| Compound | Symmetry | Case | Functional | Remark | Result |
|---|---|---|---|---|---|
| CaO | Fm-3m | tensile axis ∥ [111], all other σij = 0 | DFT (r2SCAN) | past the first instability in r2SCAN | stiffness of the softest long-wavelength acoustic wave (at 20% tensile strain) -4.8 GPa; stiffness of the softest long-wavelength acoustic wave (at 22.5% tensile strain) -14.1 GPa; stiffness of the softest long-wavelength acoustic wave (at 35% tensile strain) -47.2 GPa |
| amorphous SiO₂ surface with 1.4 free OH/nm² | - | etch step (*O)3Si(OH) + HF(g) + NH3(g) → (*O)2SiF(OH) + *OH + NH3(g) (HF breaking the Si-O back bond, with NH3 as the proton's relay), four-coordinate Si site, Si-O = 1.62/1.63/1.65/1.66 Å in the initial state, 1.66 Å bond dissociates, 1.45 nm² periodic cell | HSE06-D3(BJ)//r2SCAN+rVV10 | not checked against measurements; one patch of a glass that a learned potential made; one site of one small amorphous model; other bonds change too; the surface is metastable, as it has a lower form | reaction energy (from the separated reactants to the separated products) -2.00 eV; desorption energy of the gaseous product 0.77 eV |
| Sc-doped antipolar orthorhombic Pbca ZrO₂ with 12.5% Sc on the cation sites and 3.12% charge-compensating O vacancies on the O sites | - | coherent with the (001) plane of the polar phase at +2% biaxial strain, in its own most stable orientation, one SQS supercell (Zr₂₈Sc₄O₆₂) | DFT (r2SCAN) | not checked against measurements | shortest edge of the pseudocubic cell 4.989 Å; middle edge of the pseudocubic cell 5.175 Å; longest edge of the pseudocubic cell 5.356 Å |
| Cl diffusion along the coincidence interface of Mo(110) with bcc Ta(110) | - | coincidence lattice with 9:8 surface cells, θ = 19.5°, ε(Ta) = 1.1%, 1.1% | DFT-PBEsol | the same calculation in r2SCAN missed its lab check; an idealized interface; metastable, as the host can rebuild around the defect; the defect probably lies lower away from the interface; an atom of the conductor has entered the other material | activation energy including any defect formation (along [-111]) 3.78 eV; activation energy including any defect formation (along [1-12]) 3.78 eV; activation energy in the easiest direction minus the bulk's 0.62 eV; activation energy in the easiest direction minus the bulk's, plus the segregation energy -1.03 eV |
| Ge | - | Cr_{Ge}, neutral defect with 2 unpaired electrons, concentration 1 × 10²⁰ cm⁻³ | PBEsol (partly with r2SCAN force constants) + T-matrix and Boltzmann transport | the same calculation in r2SCAN missed its lab check; leaves out scattering by the defect's spin or reorientation; from a small supercell, whose images affect the defect strongly; the host's gap nearly or wholly closes in this functional; sensitive to a small gap between the defect's levels | mean phonon-defect scattering rate from the force-constant change alone (0.5 THz) 0.14 ns⁻¹; mean phonon-defect scattering rate from the force-constant change alone (1 THz) 3.0 ns⁻¹; mean phonon-defect scattering rate from the force-constant change alone (1.5 THz) 44 ns⁻¹; mean phonon-defect scattering rate from the force-constant change alone (2 THz) 96 ns⁻¹; mean phonon-defect scattering rate from the force-constant change alone (3 THz) 65 ns⁻¹; mean phonon-defect scattering rate from the force-constant change alone (4 THz) 6.4 ns⁻¹ |
| reaction Ti(CH3)2Cp2* → Ti(CH2)(CH3)Cp2* + H* on Si-terminated C54-TiSi2(111) precovered with 2.8 (Cp) per nm² | - | in-plane cell area 1.82 nm² | harmonic transition-state theory on rev-vdW-DF2 | this method missed its lab check on clean surfaces' barriers; the layer rearranges into a higher form than its reference, and a lower one may exist; any barrier to entering the layer is left out; may be too fast, as any rise to the separated fragments isn't counted | log10 of the reaction probability per collision from the gas (300 °C, if the layer doesn't block it) -8.1 |
| amorphous In-Ga-O with In:Ga = 2:1 | - | O atom (bonded to 3 In and 1 Ga; 3.71 Å from the defect) at an O vacancy holding one H (charge -1; as H on metal; the missing O was bonded to 2 In and 1 Ga; nearest metals Ga at 1.8 Å, In at 2.0 Å, In at 2.4 Å, In at 3.4 Å and In at 3.5 Å) | DFT (r2SCAN) | such values missed their lab check; a learned potential made the glass; it may ionize in a larger cell; metals trap two of the electrons, and in HSE06 such forms are almost never as stable as charge +1; includes a lasting rearrangement of the glass; the sign means little, as η is near 1 | quadrupole coupling C_Q of ¹⁷O 0.89 MHz; field-gradient asymmetry η 0.90 |
| gas-phase reaction GaH2Me → GaH2 + Me | - | - | a collision-limit estimate on ωB97M(2)//PBE0-D3(BJ) | not checked against measurements | log10 of an upper bound on the high-pressure rate constant in s⁻¹ (200 °C) -18.1; log10 of an upper bound on the high-pressure rate constant in s⁻¹ (300 °C) -11.9; log10 of an upper bound on the high-pressure rate constant in s⁻¹ (400 °C) -7.5 |
| S impurity at the (10-13) symmetric tilt boundary with [1-210] tilt axis in hexagonal close-packed Ru | - | solute in its most stable interstitial site, area per solute 0.67 nm² | DFT (r2SCAN) | this method missed its lab check | segregation energy from a substitutional site in bulk Ru (negative if bound) -1.27 eV |
| amorphous In-Ga oxide (In:Ga = 3:1) | - | Ga atom (neighbours O at 1.85, 1.85 and 1.91 Å; nearest metal In at 3.16 Å; 1.86 Å from the defect) with the most spin in its sphere at an O vacancy with one H 2.6 Å away (charge 0; as H on metal; the missing O was bonded to 2 In and 1 Ga; the metals nearest to the vacant site are Ga at 1.9 Å, In at 2.3 Å, In at 2.3 Å, Ga at 3.0 Å and In at 3.4 Å) | LAK on r2SCAN geometries | not checked against measurements; a learned potential made the glass; the isotropic part lacks core polarization; this form is never the stable one in HSE06 | isotropic ⁶⁹Ga hyperfine coupling 2312 MHz; principal ⁶⁹Ga hyperfine value (smallest in size) 2233 MHz; principal ⁶⁹Ga hyperfine value (middle in size) 2236 MHz; principal ⁶⁹Ga hyperfine value (largest in size) 2465 MHz |
| the reaction SiH2I2* → SiH2I* + I* on Si-terminated IrSi(011) (axes b < a < c) precovered with 4.4 PF3 per nm² | - | 1.57 nm² cell | optB88-vdW//rev-vdW-DF2 | the same calculation in rev-vdW-DF2 missed its lab check on clean surfaces' barriers; it binds differently on the clean surface; the clean surface's value is doubtful | energy of the transition state less that on the clean surface, both relative to the gas 1.45 eV |
| C₂H₅ adsorbate on the Mo(110) slab with a pre-existing adlayer of 2.3 Cp rings/nm² | - | in-plane cell area 1.75 nm² | rev-vdW-DF2 | this method missed its lab check on clean surfaces | formation energy (against CH4(g) and H2(g)) 0.52 eV |
| amorphous Si₃N₄ substrate covered with NH₂ at 4.3 per nm² and NH at 4.3 per nm² | - | etch step (*N)Si(OH)3 + H2O(g) → *NH + Si(OH)4(g) (H2O breaking the last Si-N back bond, with a neighbouring group of the surface as the proton's relay; once the site has reacted with 2 H2O), Si site with initial Si-O bond lengths of 1.63, 1.64 and 1.64 Å and Si-N of 1.71 Å, cleavage of the 1.71 Å bond, 1.16 nm² surface cell | RPBE//r2SCAN+rVV10 | not checked against measurements; one patch of a glass that a learned potential made; one site of one small amorphous model; the surface is metastable, as it has a lower form | adsorption energy before reaction (negative if bound) -0.14 eV; reaction energy (from the separated reactants to the separated products, at the best site found) -0.01 eV |
| Si₂N₂O | Cmc2₁ | Bi_{Si}, charge 0, spin 1/2, about C1 symmetry, nucleus: N with 2 Si at 1.68 Å and 1 Bi at 2.11 Å, 3.95 Å from the atom with the most spin | hybrid DFT (HSE06) | - | net p spin on the atom (in its PAW sphere) 0.165 electrons |
| Ta2C | P-3m1 | B trapped at a vacancy of Ta, B next to 1 C and 4 Ta | r2SCAN+rVV10 on rescaled r2SCAN geometries | not checked against measurements | binding energy of interstitial B to the vacancy (positive if they attract, without zero-point energy) 1.48 eV; binding energy of interstitial B to the vacancy (positive if they attract, with zero-point energy from r2SCAN) 1.52 eV |
| Si₀.₅Ge₀.₅(100) p(2×2) buckled-dimer surface with 0.8 O atoms nm⁻² adsorbed on the initially clean surface | - | surface area of 1.23 nm² per cell | RPBE//r2SCAN+rVV10 | a rebuilt layer, which a real surface needn't reach; one random arrangement of the alloy; r2SCAN+rVV10 missed its lab check on level shifts | shift of the vacuum level from the unmodified surface (against the potential deep in the slab) 0.01 eV |
| monoclinic HfO₂ | - | Oᵢ-Zr_{Hf} associate, charge -1, spin 1/2, about C1 symmetry, nucleus: O with 3 Hf at 2.05 to 2.10 Å, 4.44 Å from the atom with the most spin | DD-PBE0 on HSE06 geometries | this charge is never the stable one | isotropic ¹⁷O hyperfine coupling a -5.01 MHz; axial ¹⁷O hyperfine coupling b (A∥ = a + 2b) -3.11 MHz; quadrupole coupling eQVzz/h of ¹⁷O -0.81 MHz; net spin on the atom (in its Voronoi cell) 0.017 electrons |
| reaction Al(CH₃)₃* → Al(CH₃)₂* + CH₃* on Al-terminated RuAl(100) precovered with 1.9 PF₃ per nm² | - | in-plane cell area 1.07 nm² | harmonic transition-state theory on RPBE//rev-vdW-DF2 | an adsorbed state may be short-lived | log10 of the forward rate constant in s⁻¹ (200 °C) 6.3; log10 of the forward rate constant in s⁻¹ (300 °C) 7.5; log10 of the forward rate constant in s⁻¹ (400 °C) 8.4 |
| GaN | P63mc | recoiling Ga atom, wurtzite structure, bonded to 4 N, 192-atom cell at 0 K, kicked about 3° off the line of one of its bonds, towards that neighbour, 3° from pointing at a bonded neighbour, 108° from the c axis, on a line that passes 0.1 Å from the N atom 1.9 Å ahead, one trajectory after a recoil of 27.1 eV | PBEsol on r2SCAN geometries | not checked against measurements | energy stored in the relaxed damage 13.06 eV |
| TiB2 | P6/mmm | interstitial N, another low site, N next to 2 B, 1.10 Å from the nearest ideal B site | r2SCAN+rVV10 on rescaled r2SCAN geometries | not checked against measurements | relative energy (above r2SCAN's most stable site, which has N next to 2 B, host B displaced off the lattice sites; without zero-point energy) 0.08 eV |
| hydroxylated α-Al₂O₃(0001) with 15.3 bridging OH per nm² | - | reaction O-H* + PCl3 → O-PCl2* + HCl (first ligand exchange), in-plane supercell area of 1.37 nm² | rev-vdW-DF2//r2SCAN+rVV10 | not checked against measurements | adsorption energy before reaction (negative if bound) -0.57 eV; reaction energy (from the separated reactants to the separated products) -0.43 eV; reaction energy (from the separated reactants to the separated products, at the best site found) -0.55 eV; reaction energy (from the separated reactants to the adsorbed products, before desorption) -1.03 eV; desorption energy of the gaseous product 0.60 eV |
| layered hexagonal AlN alloyed with Ga and Gd (12.5% and 12.5% of the cation sublattice, respectively), flat layers imposed | - | zero pressure, one Al₃₆Ga₆Gd₆N₄₈ SQS | r2SCAN+rVV10 | - | effective coordination number of Al 4.3; mean bond length of Al 1.951 Å; effective coordination number of Gd 4.8; mean bond length of Gd 2.241 Å; effective coordination number of Ga 4.4; mean bond length of Ga 2.020 Å |
| wurtzite CdS | P6₃mc | Mnᵢ | r2SCAN+rVV10 | - | distance from the Mn atom to its nearest neighbour, S (charge +2) 2.45 Å; distance from the Mn atom to its nearest neighbour, S (charge +1) 2.35 Å |
| La₂Hf₂O₇ in non-crystalline form | - | reaction La-O + HF → La-F + H-O of one molecule with one La-O bond, a single bond of length 2.43 Å selected for low TS energy, target La bound to 5 O, departing O bound to 1 Hf plus 2 La at 118° and 129° from the bond | rev-vdW-DF2 on r2SCAN+rVV10 geometries | the same calculation in r2SCAN+rVV10 missed its lab check on reaction energies; a learned potential made the glass; other bonds change too; the search is unsure in glasses with a metal; the molecule falls apart with no barrier; the attacked bond doesn't fully break | reaction energy (from the free gas and the empty glass, negative if favourable) -1.59 eV |